Computed values

With PBEsol on rescaled r2SCAN geometries, we obtain for brittle cleavage parallel to the (111) crystallographic plane of Mo in #229 (cut between atomic planes 0.91 Å apart) (remark: not checked against measurements) a relaxed work of separation W_sep in the 1×1 surface cell (both surfaces combined) of 6.69 J/m2, a rigid W_sep (both faces together, unrelaxed) of 7.50 J/m2 and a rigid-block cohesive strength estimated at the separation of maximum traction in r2SCAN of 43.1 GPa.
With PBEsol on rescaled r2SCAN geometries, we obtain for (111) cleavage through a layer of substitutional Ge on Cu sites in Cu in #225 (4.52 Ge per nm² or 1 per 4 primitive cells of the plane, neutral cell, cut between atomic planes 2.06 Å apart) (remark: not checked against measurements) a relaxed cleavage energy (sum over both faces) of 2.70 J/m2.